YPt2Cu (space group I4/mmm), (100) surface, 10.2 Å film / LDA / WF: 4.09 eV
SrAgCu2 (space group R3m), (11-20) surface, 6.4 Å film / LDA / WF: 3.35 eV
AlAu4Y5 (space group #123), (101) facet, 10.5-Å-thick slab / PBEsol / WF: 3.66 eV
MoO2, (110) film, about 10 Å thick, with S for the outermost O / HSE06 / WF: 5.21 eV
ZnMgSr, (001) surface slab, thickness ≈ 8 Å, indices referred to the ordered cell / r2SCAN / WF: 2.31 eV
CuIr, (110) surface slab, film thickness ca. 8 Å, Miller indices {110} in the underlying tetragonal lattice, Ru substitution at the outermost Cu positions / r2SCAN / WF: 5.47 eV
PdSc3O, (100) surface slab, thickness: approx. 9 Å, indexing: ordered cell, substitution: In for outermost Sc / r2SCAN / WF: 3.95 eV
ZrHfS2Te2, point defect Hf_Te^{0} (next to 1 Hf and 2 Zr) in a sheet, supercell of 36 atoms / AM05 (remark: doubtful) / WF: 4.49 eV
Co4Rh2Ir (space group #12), (100) facet, 8.5-Å-thick slab / r2SCAN / WF: 4.60 eV
Ca5Ga (space group P4/mmm), (110) surface, 10.6 Å film / optB88-vdW / WF: 1.93 eV
ZrSc4 (space group #87), (110) facet, 10.1-Å-thick slab / r2SCAN / WF: 2.95 eV
Sn4Ir4In2Ca, (001) surface slab, thickness: approx. 14 Å, indexing: ordered cell, substitution: Si for outermost Sn / HSE06 / WF: 4.88 eV